Calculated properties

Mg2Ir3Zn3 (space group Amm2), (010) surface, 5.9 Å film / r2SCAN / surface energy 1.66 J/m^2
orthorhombic Hf₅Zn (0 1 0) surface (space group Cmmm), film thickness 19.4 Å / r2SCAN+SOC (remark: doubtful: it includes the strain energy of another functional's geometry) / surface energy 2.13 J/m^2